Computed values

crystal	case	functional	remark	shortest C-Ti distance from the solute [Å]	shortest C-Ir distance from the solute [Å]	Voronoi volume of the C solute [Å³]
C solute at the CSL-matched Ir(111)‖Ti(0001) interface	most stable site, one solute atom per 1.02 nm², matched at 16:13 surface cells, rotated by 13.9°, Ti strained by 2.7% and 2.7%	r²SCAN	an idealized interface, with no sites tried inside the Ti; the interface's composition is only metastable; a lower structure may exist	1.99	2.21	9.7